Calculated properties

- SrCaAlTaO6 [Pc, No. 7]: r2SCAN shear elastic modulus 106 GPa, modulus of elasticity 268 GPa
- Tl2Ag2HfTe4 [P4_2/mcm, No. 132]: r2SCAN+rVV10 shear elastic modulus 6 GPa, modulus of elasticity 16 GPa
- Ti4NiAg4 [I4/mmm]: r2SCAN shear elastic modulus 43 GPa, modulus of elasticity 114 GPa
- LuScPd [Pnma, No. 62]: r2SCAN shear elastic modulus 23 GPa, modulus of elasticity 64 GPa